Simulation summary

Within ωB97M-V without VV10//ωB97X-D3(BJ), gaseous YCl3(C2H4) (name: trichloro(ethylene)yttrium) (remark: not checked against measurements) is found to have an α_iso (static, electronic) of 15.4 Å^3.
gaseous CdCl2 (name: cadmium dichloride) was studied in ωB97M-V without VV10//ωB97X-D3(BJ) (remark: not checked against measurements), where its α_iso (static, electronic) equals 8.57 Å^3.
Within ωB97M-V without VV10//ωB97X-D3(BJ), gaseous RuO3F (name: fluorotrioxoruthenium) (remark: not checked against measurements) is found to have an α_iso (static, electronic) of 7.03 Å^3.
gaseous Ru(O)H (name: hydridooxoruthenium) was studied in ωB97M-V without VV10//ωB97X-D3(BJ) (remark: not checked against measurements), where its α_iso (static, electronic) equals 6.47 Å^3.
Within ωB97M-V without VV10//ωB97X-D3(BJ), gaseous BMe(OMe)2 (name: dimethoxy(methyl)borane) (remark: not checked against measurements) is found to have an α_iso (static, electronic) of 9.14 Å^3.
gaseous TaOF3 (name: trifluorooxotantalum) was studied in ωB97M-V without VV10//ωB97X-D3(BJ) (remark: not checked against measurements), where its α_iso (static, electronic) equals 5.67 Å^3.
Within ωB97M-V without VV10//ωB97X-D3(BJ), gaseous PMe2(NHtBu) (name: (tert-butylamino)dimethylphosphine) (remark: not checked against measurements) is found to have an α_iso (static, electronic) of 16.8 Å^3.
Within ωB97M-V without VV10//ωB97X-D3(BJ), gaseous Ga(OH) (name: hydroxogallium) (remark: not checked against measurements) is found to have an α_iso (static, electronic) of 5.81 Å^3.
gaseous Pt(PF3)3 (name: tris(trifluorophosphine)platinum) was studied in ωB97M-V without VV10//ωB97X-D3(BJ) (remark: not checked against measurements), where its α_iso (static, electronic) equals 16.1 Å^3.
Within ωB97M-V without VV10//ωB97X-D3(BJ), gaseous InBr3(PMe3) (name: tribromo(trimethylphosphine)indium) (remark: not checked against measurements) is found to have an α_iso (static, electronic) of 24.8 Å^3.
Within ωB97M-V without VV10//ωB97X-D3(BJ), gaseous InMe3(SMe2) (name: (dimethyl sulfide)trimethylindium) (remark: not checked against measurements) is found to have an α_iso (static, electronic) of 18.8 Å^3.